Simulation summary

As₄Sn₃ (P4̄3m), temperature: 900, bands: hse06, doping: 19 by Boltzmann transport at a constant relaxation time (r2SCAN's bands fitted to HSE06's, with spin-orbit coupling) -> Seebeck coefficient at 900 K and a hole concentration of 10¹⁹ cm⁻³ in the constant relaxation time approximation 549 μV/K, hole conductivity effective mass at 900 K and a carrier concentration of 10¹⁹ cm⁻³ 0.68 m_0, Nv*K* for 10¹⁹ holes/cm³ at T = 900 K 6.5, power factor S²σ at optimal hole doping at 900 K for a relaxation time of 10 fs 104.7 μW/(cm K²), doping-optimized p-type power factor along the most favorable axis at 900 K for a 10 fs scattering time 104.7 μW/(cm K²), p-type PF_best/PF_worst at 900 K and the optimal doping for the best axis 1.0
BiMg₃Sb₅ (I2₁2₁2₁), temperature: 900, bands: hse06, doping: 19 by Boltzmann transport at a constant relaxation time (r2SCAN's bands fitted to HSE06's, with spin-orbit coupling) -> Seebeck coefficient at 900 K and a hole concentration of 10¹⁹ cm⁻³ in the constant relaxation time approximation 491 μV/K, hole conductivity effective mass at 900 K and a carrier concentration of 10¹⁹ cm⁻³ 0.82 m_0, Nv*K* for 10¹⁹ holes/cm³ at T = 900 K 2.5, power factor S²σ at optimal hole doping at 900 K for a relaxation time of 10 fs 39.7 μW/(cm K²), doping-optimized p-type power factor along the most favorable axis at 900 K for a 10 fs scattering time 48.9 μW/(cm K²), p-type PF_best/PF_worst at 900 K and the optimal doping for the best axis 1.8
Sn4TeSe7 (R3m), temperature: 900, bands: hse06, doping: 19 by Boltzmann transport at a constant relaxation time (r2SCAN's bands fitted to HSE06's, with spin-orbit coupling) -> Seebeck coefficient at 900 K and a hole concentration of 10¹⁹ cm⁻³ in the constant relaxation time approximation -22 μV/K, hole conductivity effective mass at 900 K and a carrier concentration of 10¹⁹ cm⁻³ 1.60 m_0, Nv*K* for 10¹⁹ holes/cm³ at T = 900 K 1.5, power factor S²σ at optimal hole doping at 900 K for a relaxation time of 10 fs 31.2 μW/(cm K²), doping-optimized p-type power factor along the most favorable axis at 900 K for a 10 fs scattering time 41.8 μW/(cm K²), p-type PF_best/PF_worst at 900 K and the optimal doping for the best axis 1.6
AuInSiTe4 (I-4), temperature: 900, bands: hse06, doping: 19 by Boltzmann transport at a constant relaxation time (r2SCAN's bands fitted to HSE06's, with spin-orbit coupling) -> Seebeck coefficient at 900 K and a hole concentration of 10¹⁹ cm⁻³ in the constant relaxation time approximation 436 μV/K, hole conductivity effective mass at 900 K and a carrier concentration of 10¹⁹ cm⁻³ 0.62 m_0, Nv*K* for 10¹⁹ holes/cm³ at T = 900 K 2.0, power factor S²σ at optimal hole doping at 900 K for a relaxation time of 10 fs 38.0 μW/(cm K²), doping-optimized p-type power factor along the most favorable axis at 900 K for a 10 fs scattering time 39.5 μW/(cm K²), p-type PF_best/PF_worst at 900 K and the optimal doping for the best axis 1.1
CuOTl (I4₁/a), temperature: 900, bands: hse06, doping: 19 by Boltzmann transport at a constant relaxation time (r2SCAN's bands fitted to HSE06's, with spin-orbit coupling) -> Seebeck coefficient at 900 K and a hole concentration of 10¹⁹ cm⁻³ in the constant relaxation time approximation 619 μV/K, hole conductivity effective mass at 900 K and a carrier concentration of 10¹⁹ cm⁻³ 5.33 m_0, Nv*K* for 10¹⁹ holes/cm³ at T = 900 K 0.7, power factor S²σ at optimal hole doping at 900 K for a relaxation time of 10 fs 25.3 μW/(cm K²), doping-optimized p-type power factor along the most favorable axis at 900 K for a 10 fs scattering time 56.2 μW/(cm K²), p-type PF_best/PF_worst at 900 K and the optimal doping for the best axis 5.7